First-principles data

compound  symmetry  theory  energy of formation [eV per atom]
Mg3Hf2  R-3m  DFT (PBEsol)  0.03